Computed values

| Compound | System | Theory | Remark | E_min for He ions to deliver the threshold recoil [eV] | E_min for Ne ions to deliver the threshold recoil [eV] | E_min for Ar ions to deliver the threshold recoil [eV] | E_min for Kr ions to deliver the threshold recoil [eV] | E_min for Xe ions to deliver the threshold recoil [eV] | Threshold electron energy for knock-on ejection [keV] |
|---|---|---|---|---|---|---|---|---|---|
| surface of amorphous InGaZnO4, initially bare, where 0.9 O per nm² are each replaced by 2 F | recoil ejection of F from the surface, kick along the outward normal to the F atom, which has 1 F-In and 1 F-Ga bonds to the surface and is outermost, 1.16 nm² cell at 0 K | r2SCAN molecular dynamics | not checked against measurements; a learned potential made the glass; from the kinematics of one elastic head-on hit from behind, so not a sputtering threshold | 11.0 | 6.36 | 7.27 | 10.5 | 14.4 | 52.3 |
| initially bare diamond(100), with symmetric dimers (2×1), then modified (added F: 15.8 per nm²) | recoil ejection of F from the surface, T = 0 K, cell area A = 1.01 nm², outward recoil ⊥ surface, outermost F bound to 1 surface C | r2SCAN molecular dynamics | this method missed its lab check on differences between elements' cohesive energies; from the kinematics of one elastic head-on hit from behind, so not a sputtering threshold | 9.29 | 5.34 | 6.11 | 8.86 | 12.1 | 44.3 |